Calculated properties

optB88-vdW predicts that Zn-site Al (Al$_\text{Zn}$) in ZnPt$_{2}$LaSi [P4/nmm] (25% Al) has a near-Fermi-level density of states (DOS, window half-width ≈ 0.4 eV) of 0.670 states/eV per atom.
DFT (PBEsol) gives ScZr$_{3}$Mg$_{3}$ [Cmcm] a near-Fermi-level density of states (DOS, window half-width ≈ 0.4 eV) of 0.783 states/eV per atom and a mixing enthalpy with respect to I4/mmm Mg$_{3}$Zr$_{4}$ and I4/mmm Mg$_{3}$Sc$_{4}$ of -7.683 meV atom⁻¹.
r2SCAN+SOC predicts that a neutral Ir monovacancy (V$_\text{Ir}$) (site 3 of 3) in PtIr$_{5}$Hf$_{2}$ [Pbam] (32-atom cell) has a near-Fermi-level density of states (DOS, window half-width ≈ 0.4 eV) of 0.634 states/eV per atom.
DFT (r2SCAN) predicts that InRhZr [Amm2] has a near-Fermi-level density of states (DOS, window half-width ≈ 0.4 eV) of 0.699 states/eV per atom.